Simulation summary

| Crystal | Symmetry | System | Theory | Remark | Result |
|---|---|---|---|---|---|
| Mg2SnSiP4 | I-4 | - | r²SCAN+rVV10 | - | E_form -0.46 eV per atom |
| tetragonal NbCuGe | P4/nmm, No. 129 | (112) surface | r²SCAN | - | vacuum work function 4.45 eV |
| trigonal SrSiTeO6 | P312, No. 149 | (10-11) surface | r²SCAN | may be polar | surface energy σ 1.09 J/m² |
| tetragonal MgHgZn2S4 | I-42m, No. 121 | (102) surface | r²SCAN | - | valence band maximum below the vacuum level 6.32 eV |
| orthorhombic antimony selenide iodide (SbSeI) | Pnma, No. 62 | - | r²SCAN+D3, from the elastic constants | - | longitudinal sound velocity v_l (polycrystalline average) 2.43 km s⁻¹; transverse elastic wave velocity v_t of the polycrystalline material 1.35 km s⁻¹; θ_D from the elastic constants C_ij 137 K |
| sillimanite (Al2SiO5) | - | - | r²SCAN+rVV10 | - | magnetic moment per atom 0.00 Bohr magnetons per atom |
| tetragonal LaAgHg5 | P4/mmm, No. 123 | - | r²SCAN | - | calculated energy gap 0.00 eV |
| cubic ScZr3O | Pm-3m, No. 221 | - | r²SCAN | - | E_form -1.15 eV per atom |
| monoclinic Ca2CoIrO6 | P21/c, No. 14 | - | r²SCAN | - | TDDFT absorption depth at 30.4 nm 11.0 nm; TDDFT absorption depth at 58.4 nm 7.9 nm; reflectance at a wavelength of 30.4 nm from time-dependent density functional theory 3.35 %; reflectance at a wavelength of 58.4 nm from time-dependent density functional theory 8.2 % |
| orthorhombic Hf2CuSi4 | Cmcm, No. 63 | (041) surface | r²SCAN | - | vacuum work function 4.88 eV |
| hexagonal InAlO3 | P63/mmc, No. 194 | - | a model fitted to full electron-phonon transport (PBEsol, on bands fitted to HSE06's) | - | maximum p-type power factor (direction-averaged, from a model fitted to full matrix elements) 12 μW/(cm K²) |
| rhombohedral Ti2TaMo2 | R-3m, No. 166 | - | r²SCAN, from the Fermi surface | - | average plasma frequency 3.96 eV |
| tetragonal Li2HgSiO4 | I-42m, No. 121 | - | HSE06 | - | calculated energy gap 2.81 eV |
| monoclinic KPt4O8 | C2/m, No. 12 | - | HSE06 | - | maximum on-site magnetic moment 0.49 μ_B; saturation magnetic polarisation J_s 0.00 T; energy change from FM to the most stable non-FM ordering -6 meV per magnetic atom |
| rhombohedral La6ZrO12 | R-3, No. 148 | - | r²SCAN | - | maximum on-site magnetic moment 0.30 μ_B; saturation magnetic polarisation J_s 0.07 T; absolute value of the spin polarization at E_F 99 %; energy change from FM to the most stable non-FM ordering 13 meV per magnetic atom |
| cubic YNiSb | F-43m, No. 216 | - | r²SCAN+rVV10 | - | calculated energy gap 0.40 eV |
| tetragonal CaBeSe2 | I-42d, No. 122 | (102) surface | r²SCAN | perhaps lowered by a distortion | surface energy σ 0.39 J/m² |
| InGaS3 | P61 | - | r²SCAN+rVV10 | - | atomic volume 23.3 Å3/atom |
| tetragonal Ba2HfO4 | I4/mmm, No. 139 | - | HSE06 | - | κ_L along the highest-κ_L direction (BTE, HSE06, 300 K) 4.13 W/(m·K); HSE06 gain in phonon thermal conductivity at 300 K on removing isotope scattering 0.17 % |
| orthorhombic Mn5Co6Al | Cmmm, No. 65 | - | r²SCAN | - | density ρ 7.95 g/cc; energy relative to competing phases 50 meV per atom; cohesion energy 4.20 eV per atom; electronic DOS g(E_F) 0.58 per eV per atom |
| tetragonal Hf8N5 | P-4m2, No. 115 | - | r²SCAN | - | E_form -1.48 eV per atom |
| monoclinic Y2Mo3Ge4 | P21/c, No. 14 | - | r²SCAN | - | E_form -0.56 eV per atom |
| orthorhombic Y4AsS2 | Cmcm, No. 63 | (130) surface | r²SCAN | - | vacuum work function 2.84 eV |
| Nb2Ni5 | Ibam | - | r²SCAN | - | magnetic moment per atom 0.00 Bohr magnetons per atom |
| cubic ordered InAs0.25P0.75 | P-43m, No. 215 | - | DD-r²SCANH with spin-orbit coupling | - | DD-r²SCANH direct–fundamental gap difference E_g,dir − E_g 0.00 eV |
| Mn4FeAl5 | C2/m | j: 0.6, double counting: fixed, bands: r2scan, kelvin: 600, wavelength: 5000 | r²SCAN+DMFT at 600 K with J = 0.6 eV and a fixed double counting | - | paramagnetic gap from the DMFT optics calculation 0.0 eV; DMFT-calculated reflectivity R at λ = 5000 nm 86 %; absorption coefficient at a wavelength of 5000 nm from dynamical mean-field theory 31.5 per μm; DMFT optical conductivity integrated up to 0.5 eV, normalized to the band-structure value 50 %; DMFT-calculated solar-weighted absorptance of the optically smooth metal 44 %; daylight transmittance of a 10 nm film of the metal from dynamical mean-field theory 31 % |
| rhombohedral Ac2PtSe | R-3m, No. 166 | - | r²SCAN+rVV10 | - | density ρ 9.62 g/cc; energy relative to competing phases 1 meV per atom; cohesion energy 5.82 eV per atom; electronic DOS g(E_F) 0.29 per eV per atom |
| orthorhombic trizinc divanadate (Zn3V2O8) | Cmce, No. 64 | - | the Bethe-Salpeter equation for an X-ray absorption spectrum (on r²SCAN's bands) | at one of O's 3 sites | BSE absorption cross-section at the first O K-edge peak 2.18 Mb |
| monoclinic CsAg3Te2 | C2/m, No. 12 | (001) surface | r²SCAN+rVV10 | - | valence band maximum below the vacuum level 2.35 eV |
| orthorhombic BiScO4 | Cmmm, No. 65 | - | HSE06 | - | magnetic moment per atom 0.00 Bohr magnetons per atom |
| CrTiVTe4 | Cm | - | r²SCAN | - | mean free path above which phonons carry half of the heat at 300 K (Boltzmann transport, r²SCAN) 18.3 nm; τ_4ph⁻¹/τ_tot⁻¹ for heat-carrying modes (r2SCAN-BTE, T = 300 K) 7.7 % |
| orthorhombic scandium digermanide (ScGe2) | Cmcm, No. 63 | (010) surface | r²SCAN | - | surface energy σ 1.28 J/m² |